Simulation summary

Cu$_{2}$GePbS$_{4}$ (space group I$\bar{4}$, No. 82) was studied in WC, where its hole mass (harmonic mean over directions) equals 0.793 m_e.